Simulation summary

Calculations on Mg-doped polar orthorhombic ZrO2 (Pca2₁) with Mg on 3.12% of cation sites and charge-compensating vacancies on 1.56% of O sites (epitaxial constraint: polar phase (001), biaxial strain -1%, orientation of lowest energy for this phase, 1 SQS, Zr31MgO63) with r2SCAN+rVV10 (remark: not checked against measurements) yield a calculated band gap (counting any defect levels) of 4.02 eV.
Calculations on the gas-phase dissociative ionization e⁻ + Ti(OtBu) → Ti + OtBu⁺ (rearranged) + 2 e⁻ with ωB97M-V//ωB97X-D3(BJ) (remark: not checked against measurements; a ground state's spin is unsure) yield a thermochemical threshold energy at 0 K of 9.81 eV.
With transition-state theory on ωB97M-V//r2SCAN+rVV10 with a CCSD(T) cluster correction, we obtain for the reaction SiH4(g) + Cl* → SiH3* + HCl(g) (exchange with a surface group; the two bonds swap partners) at a surface Si atom that is rebonded to a step on stepped Si(001)-2x1:Cl surface, SB steps, rebonded edge structure (lateral cell area of 4.73 nm²) (remark: not checked against measurements) a log10 of the rate of crossing the barrier in s⁻¹ (from the gas at 1 Torr, per free site, 400 °C) of -9.9, a log10 of the rate of crossing the barrier in s⁻¹ (from the gas at 1 Torr, per free site, 600 °C) of -6.8, a log10 of the rate of crossing the barrier in s⁻¹ (from the gas at 1 Torr, per free site, 800 °C) of -4.8, a log10 of the rate of crossing the barrier in s⁻¹ (from the gas at 1 Torr, per free site, 1000 °C) of -3.4, a log10 of the rate constant of crossing the barrier in s⁻¹ (from the adsorbed state, 400 °C) of -2.7 and a log10 of the rate constant of crossing the barrier in s⁻¹ (from the adsorbed state, 600 °C) of 0.7.
Calculations on the reaction MoO2Cl2 → MoO2Cl* + Cl* at a full inhibitor layer of diethyl sulfide (bound by Et2S → C2H5S* + C2H5*; 2.6 per nm²) on bare Mo(110) (1.54 nm² cell) with optB88-vdW//r2SCAN+rVV10 (remark: not checked against measurements; the inhibitors move aside, over an unknown barrier) yield a reaction energy (from the separated reactants to the adsorbed products) of -2.84 eV.
With r2SCAN (VASP), we obtain for O substituting for C at the (0001) stacking fault, (4,1) in Zhdanov notation, in carborundum (P63mc) (polytype 4H, Zhdanov sequence running towards the Si face, q = 0, referenced to its cubic (k) site in the bulk) (remark: not checked against measurements; a lower structure may be missing) a site energy (0.3 Å from the fault's middle towards the anion face, in cubic stacking) of -0.273 eV, a site energy (2.2 Å from the fault's middle towards the cation face, in cubic stacking) of -0.042 eV, a site energy (2.8 Å from the fault's middle towards the anion face, in cubic stacking) of -0.272 eV, a site energy (4.7 Å from the fault's middle towards the cation face, in hexagonal stacking) of 0.117 eV and a site energy (10.4 Å from the fault's middle towards the anion face, in hexagonal stacking) of 0.150 eV.
With r2SCAN with HSE06 band edges, we obtain for a magnesium interstitial defect (Mg(i)) in ferroelectric lithium metatantalate (R3c) (remark: a lower state may be missing; the guest may have taken a host atom's site) a zero phonon line (hole capture at charge +1) of 5.00 eV, a relaxation energy (hole capture at charge +1) of 0.89 eV, a mean phonon energy (hole capture at charge +1) of 88 meV, a lower bound on the Huang Rhys factor (hole capture at charge +1) of 10.2, a classical barrier to nonradiative capture (hole capture at charge +1) of 4.74 eV and an emission width at 300 K (hole capture at charge +1) of 0.68 eV.
With HSE06 hybrid DFT, we obtain for polar orthorhombic (Pca21) ZrO2 with Sc on 9.38% of the cation sites and V on 9.38% of the cation sites (stress-free, one quasi-random Zr26Sc3V3O64 cell) (remark: not checked against measurements) a calculated band gap (counting any defect levels) of 3.47 eV.
With r2SCAN-D4/SMD//B3LYP-D4, we obtain for Si–O bond cleavage in Si(OH)3-OSiF3 (a cluster model of SiO2) by F⁻ in aqueous solution (3 extra explicit H2O, [etchant] = 1 M, associative pathway) (remark: this method missed its lab check) a Gibbs energy barrier at 25 °C (largest rise from the reactants or any minimum reached first) of 23.0 kJ/mol and a log10 of the Eyring rate per bond in s⁻¹ (25 °C, 1 mol/L of etchant) of 8.8.
Calculations on aqueous-phase scission of the silicon–oxygen bond in Si(OH)3-OSiH3 (a molecular model for SiO2) by the HF2⁻ ion (no further explicit waters, etchant at 1 mol/L, associative path) with ωB97M-V/SMD//B3LYP-D4 (remark: this method missed its lab check; with so few waters the separated reactants lie too high, so the etchant seems too reactive) yield an electronic energy of the reactant complex relative to the separated reactants of -48.3 kJ/mol, an electronic energy of the first transition state relative to the separated reactants (Si-F forms) of -23.9 kJ/mol, an electronic energy of the intermediate relative to the separated reactants (adduct) of -44.4 kJ/mol, an electronic energy of the second transition state relative to the separated reactants (Si-O breaks and H transfer) of -21.6 kJ/mol and an electronic energy of the product complex relative to the separated reactants of -77.0 kJ/mol.
Calculations on the etch step (*O)3SiF + HCl(g) → (*O)2SiClF + *OH (HCl breaking the Si-O back bond) on amorphous SiO2 with an OH coverage of 4.1 nm⁻² (reactant-state bonds at one Si centre: r(Si–F) = 1.58 Å, r(Si–O) = 1.60/1.61/1.63 Å, cell area = 1.45 nm²) with transition-state theory on r2SCAN+rVV10 (remark: this method missed its lab check on barriers; one patch of a glass that a learned potential made; one site of one small amorphous model; the reference surface relaxed to a lower form; the surface is metastable, as it has a lower form) yield a log10 of the rate of crossing the barrier in s⁻¹ (from the gas at 1 Torr, per free site, 25 °C) of -15.3, a log10 of the rate of crossing the barrier in s⁻¹ (from the gas at 1 Torr, per free site, 250 °C) of -7.8, a log10 of the rate of crossing the barrier in s⁻¹ (from the gas at 1 Torr, per free site, 600 °C) of -3.7, a log10 of the rate constant of crossing the barrier in s⁻¹ (from the adsorbed state, 25 °C) of -10.5, a log10 of the rate constant of crossing the barrier in s⁻¹ (from the adsorbed state, 250 °C) of -0.8 and a log10 of the rate constant of crossing the barrier in s⁻¹ (from the adsorbed state, 600 °C) of 4.3.
With scalar-relativistic r2SCAN, we obtain for the Ba–Tl pair (neutral atoms, isolated) (energetically lowest electronic state obtained) a highest occupied orbital energy (0.4 Å apart) of -4.95 eV, a highest occupied orbital energy (0.45 Å apart) of -3.82 eV, a highest occupied orbital energy (0.5 Å apart) of -3.70 eV, a highest occupied orbital energy (0.6 Å apart) of -5.12 eV, a highest occupied orbital energy (0.7 Å apart) of -3.16 eV and a highest occupied orbital energy (0.8 Å apart) of -3.24 eV.
With r2SCAN+rVV10, we obtain for the reaction O-H* + RuCp2 → O-Ru(C5H5)* + CpH (RuCp2 = bis(cyclopentadienyl)ruthenium) on wurtzite CoO(0001) with 5.7 bridging OH per nm² (a model of cobalt's native oxide) (1.40 nm² cell) (remark: not checked against measurements) a reaction energy (from the separated reactants to the adsorbed products) of 0.32 eV, a reaction energy (from the separated reactants to the separated products) of 1.48 eV, a reaction energy (from the separated reactants to the separated products, with the surface annealed) of 1.33 eV and a desorption energy of the gaseous product of 1.16 eV.
Calculations on an unsupported 6-cation-layer (010) slab cleaved from ferroelectric o-HfO2 (Pca21) (polar direction c, strained +1.5% along both in-plane directions, no surface passivation) with HSE06 on r2SCAN+rVV10 geometries (remark: not checked against measurements; it may have no barrier to the lower form; only metastable; the k-mesh can miss a band edge) yield an electron affinity (from the bulk band edge, mean of both faces) of 2.65 eV.
Calculations on the etch step (*Ge)2(*GeH)Si(OH) + HF(g) + HF(g) → (*Ge)2(*GeH)SiF + HF(g) + H2O(g) (HF replacing OH, with a second HF as the proton's relay) on slab of Si0.5Ge0.5(100) with OH and H bonded to the Si and Ge atoms of each dimer, respectively, on alternating sides of the row (Si site with initial bond lengths Si-O 1.66 Å and Si-Ge 2.39, 2.39, 2.46 Å, breaking the 1.66 Å bond, 1.22 nm² cell) with r2SCAN+rVV10 (remark: one random arrangement of the alloy) yield a Si-F distance at the transition state (a bond that the reaction forms) of 2.13 Å, a F-H distance at the transition state (a bond that the reaction forms) of 1.08 Å, a O-H distance at the transition state (a bond that the reaction forms) of 1.06 Å, a F-H distance at the transition state (a bond that the reaction breaks, shorter of two) of 1.22 Å, a F-H distance at the transition state (a bond that the reaction breaks, longer of two) of 1.35 Å and a Si-O distance at the transition state (a bond that the reaction breaks) of 1.82 Å.
Calculations on the gas-phase dissociative ionization e⁻ + AgCl(C2H4) → Ag(C2H4)⁺ + Cl + 2 e⁻ with ωB97M-V//ωB97X-D3(BJ) (remark: not checked against measurements) yield a thermochemical threshold energy at 0 K of 10.16 eV.
Calculations on the aqueous reaction HCl + GeH2(OH)(SiH3) → H2O + GeH2Cl(SiH3) (undissociated molecules at 1 mol/L in pure water, no explicit solvent) with r2SCAN-D4/SMD//B3LYP-D4 (remark: checked against only a few measurements) yield a Gibbs energy of reaction at 25 °C of -52.8 kJ/mol.
Calculations on wurtzite Al0.75Sc0.25N with Ga on 16.7% of the cation sites ((0001) film at +1% biaxial strain, one quasi-random Al28Sc12Ga8N48 cell) with r2SCAN+rVV10 (remark: not checked against measurements) yield a longitudinal sound speed along c at open circuit of 8.66 km/s.
With r2SCAN+rVV10//PBE0-D3(BJ), we obtain for the gas-phase reaction Si(CH3)3(OC(CF3)(CHC(CF3)(O))) → Si(CH2)(CH3)(OC(CF3)(CHC(CF3)(O))) + CH4 (remark: not checked against measurements) a reaction enthalpy at 298 K of 98.0 kJ/mol.
Calculations on a parallel bilayer of WS2 sliding from AbA BcB to AbA CaC stacking (at +1% biaxial strain, sites lettered from the bottom, anions in capitals) with DFT-LDA (remark: not checked against measurements) yield a lattice constant (fixed at the lone layer's with this strain) of 3.162 Å, a change in the electrostatic potential step (vacuum above minus below) of 170.1 mV, a switchable 2D polarization (half the magnitude of the change in the vertical dipole per area) of 0.753 pC/m, a sliding barrier of 18.32 meV per unit cell, a sliding barrier per area of 2.116 meV/Å² and a peak interlayer shear stress of 595 MPa.
With r2SCAN meta-GGA, we obtain for an In atom (bonded to 5 O; to 6 O without the defect; 1.98 Å from the defect) at an O vacancy (charge 0; the missing O was bonded to 1 In, 1 Ga and 1 Zn; nearest metals Ga at 1.6 Å, Zn at 1.6 Å, In at 2.0 Å, In at 3.5 Å and Ga at 3.6 Å) in amorphous multicomponent oxide with In, Ga and Zn cations in a mole ratio of 2:1:2 (remark: such values missed their lab check, which had only other elements; a learned potential made the glass; the sign means little, as η is near 1) a quadrupole coupling C_Q of ¹¹⁵In of -173 MHz and a field-gradient asymmetry η of 0.99.
With r2SCAN+rVV10, we obtain for an unsupported 8-cation-layer (011) slab cleaved from ferroelectric o-Hf0.5Zr0.5O2 (Pca21) (polar axis along c, alternating Hf/Zr layers, 3 F⁻ added to the positive face and 3 F substituted for O on the negative face per 1×2 cell (75 Å²)) (remark: not checked against measurements; the k-mesh can miss a band edge) an ionisation energy (polarization's positive face) of 6.89 eV, an ionisation energy (polarization's negative face) of 6.90 eV, an electron affinity (polarization's positive face) of 2.84 eV, an electron affinity (polarization's negative face) of 2.85 eV and a calculated band gap (counting any surface states) of 4.05 eV.
Calculations on the Si–C bond-breaking reaction of Si(OH)2F-CH2SiH3 (a cluster modeling SiC or SiCO) with HF2⁻ in water (3 extra explicit H2O, [etchant] = 1 M, associative pathway) with DLPNO-CCSD(T)/CBS//B3LYP-D4 plus ωB97M-V/SMD solvation (remark: this method missed its lab check; the change with temperature is unreliable) yield a log10 of the Eyring rate per bond in s⁻¹ (80 °C, 1 mol/L of etchant) of -9.6.
Calculations on F atom loss from gas-phase Mo(CF3)F5⁻ to give Mo(CF3)F4⁻ with ωB97M-V//ωB97X-D3(BJ) (remark: not checked against measurements) yield a dissociation energy at 0 K of 3.97 eV.
With ωB97X-D3(BJ), we obtain for the gas-phase TS connecting the reactants SiCl(CH3)3 and Si(OH)(OSiH3)3 with the products Si(OH)(CH3)3 and SiCl(OSiH3)3 (singlet path; second reactant: a molecular model of a lone silanol; surface modeled: silica) a Si-Cl distance (forming bond) of 2.96 Å and a Si-Cl Mayer bond order (forming bond) of 0.14.